Calculated properties

Q: What does r²SCAN+U give for orthorhombic silver nickel fluoride Ag2NiF4 (Pbam)?
A: The field gradient Vzz (Ag) is -5.92 ×10²¹ V/m², the field gradient's asymmetry (Ag) is 0.05, the field gradient Vzz (Ni) is -3.06 ×10²¹ V/m², the field gradient's asymmetry (Ni) is 0.17, the quadrupole coupling size (Ni) is 12.0 MHz and the highest NQR line (Ni) is 6.02 MHz.

Task: estimate the r²SCAN+rVV10 result for monoclinic rubidium cadmium scandium selenide RbCdScSe3 (P21/m).
Answer: field gradient Vzz (Sc) 1.33 ×10²¹ V/m², field gradient's asymmetry (Sc) 0.61, quadrupole coupling size (Sc) 7.10 MHz and highest NQR line (Sc) 1.46 MHz

Task: estimate the r²SCAN+rVV10 result for trigonal europium cadmium antimonide EuCd2Sb2 (P-3m1).
Answer: field gradient Vzz (Sb) -1.96 ×10²¹ V/m², field gradient's asymmetry (Sb) 0.00, quadrupole coupling size (Sb) 25.7 MHz and highest NQR line (Sb) 7.72 MHz

Task: estimate the r²SCAN+rVV10 result for monoclinic I2Se2Ta (C2/m).
Answer: field gradient Vzz (Ta) 18.8 ×10²¹ V/m², field gradient's asymmetry (Ta) 0.40, quadrupole coupling size (Ta) 1445 MHz, highest NQR line (Ta) 304 MHz, field gradient Vzz (I) -40.9 ×10²¹ V/m² and field gradient's asymmetry (I) 0.80

Q: What does r²SCAN+rVV10 give for C11H11Br2NO5 (P-1)?
A: The field gradient Vzz (N) is -11.5 ×10²¹ V/m², the field gradient's asymmetry (N) is 0.48, the quadrupole coupling size (N) is 5.69 MHz and the highest NQR line (N) is 4.95 MHz.

Task: estimate the r2SCAN result for triclinic potassium thallium fluoride KTlF3 (P-1).
Answer: field gradient Vzz (K) -1.67 ×10²¹ V/m², field gradient's asymmetry (K) 0.76, quadrupole coupling size (K) 2.43 MHz and highest NQR line (K) 1.33 MHz

Q: What does r²SCAN+rVV10 give for orthorhombic rubidium beryllium tin telluride Rb2BeSnTe4 (Fddd)?
A: The field gradient Vzz (Rb) is 2.59 ×10²¹ V/m², the field gradient's asymmetry (Rb) is 0.62, the quadrupole coupling size (Rb) is 8.37 MHz, the highest NQR line (Rb) is 4.45 MHz, the field gradient Vzz (Be) is -0.076 ×10²¹ V/m² and the field gradient's asymmetry (Be) is 0.74.

Task: estimate the r2SCAN result for ScRh4ZnGa2 (P4/mmm).
Answer: field gradient Vzz (Sc) -0.06 ×10²¹ V/m², field gradient's asymmetry (Sc) 0.00, quadrupole coupling size (Sc) 0.310 MHz, highest NQR line (Sc) 0.066 MHz, field gradient Vzz (Rh) -2.46 ×10²¹ V/m² and field gradient's asymmetry (Rh) 0.29